Computed values

formula; space group; system; theory; d_min(Ar–N), q = +2 [Å]; d_min(Ar–N), q = +1 [Å]; d_min(Ar–Al), q = 0 [Å]
monoclinic InAl₇N₈; #8; Arᵢ defect, atomically ordered alloy; HSE06; 1.77; 2.07; 2.12